Compound & Symmetry & System & Theory & Remark & Result \\
\hline
Si(001)-2×1 with adsorbed H on all spectator sites & - & band of the umbrella of CH3 bonded to Ge (one mode per cell) at the reacting site after the step SiH3CH3(g) → SiH3* + CH3* (at the two atoms of one dimer (bare Ge and bare Ge)), cell area 2.4 nm² & GGA-PBEsol & the product may have lower forms & harmonic vibrational wavenumber ν̃ 1178 1/cm \\
amorphous SiO$_{2}$ with 4.1 OH/nm² & - & band of the antisymmetric C-H stretch of CH3 bonded to C (2 modes per cell) at the reacting site after the step O-H* + Si(nPr)Cl3 → O-Si(nPr)Cl2* + HCl, cell area 1.5 nm² & r2SCAN+rVV10 & such values missed their lab check in r2SCAN+rVV10; one small patch, and a learned potential made the glass; the product may have lower forms & harmonic freq. (intensity-weighted avg.) 3098 1/cm; anharmonicity-corrected wavenumber (Morse model) 2969 1/cm; ω$_{harm}$ (D in place of H) 2295 1/cm \\
baddeleyite-type HfO$_{2}$ & - & substitutional C impurity at the O site neighboring a substitutional C impurity at the O site, charge -2, at a 4-fold site of O and a 3-fold site of O, C1 symmetry, local vibrational mode: the highest of 2, mainly a stretch of C-C & r2SCAN meta-GGA & its lab check passed, but had no case like this & ω$_{harm}$ 965 1/cm; harmonic LVM frequency ω of the doubly ¹³C-labeled defect (both ¹²C replaced) 928 1/cm \\
beta-Si$_{3}$N$_{4}$ & - & substitutional Ge impurity at the Si site neighboring antisite Si on the N sublattice, charge +3, Cs symmetry, local vibrational mode: the 3rd highest of 4, mostly of atoms other than the defect's Si, in a phonon gap & PBEsol at r2SCAN's lattice & its lab check passed, but had no case like this; may lie within the host's longitudinal optical band & ω$_{harm}$ 768 1/cm \\
4H-SiC & P63mc & Sc on Si's site next to interstitial C, 4H polytype, charge -1, Cs symmetry, local vibrational mode: the 3rd highest of 3, mostly of atoms other than the defect's C, in a phonon gap & RPBE at r2SCAN's lattice & its lab check passed, but had no case like this & ω$_{harm}$ 655 1/cm \\